{"formula": "monoclinic hafnium dioxide", "sg": "P21/c, No. 14", "case": "Al substituting for Hf neighboring Mg substituting for Hf (Al_Hf–Mg_Hf)", "xc": "DFT (r2SCAN)", "metastable (2−/3−) thermodynamic transition level above the valence band edge [eV]": 0.99}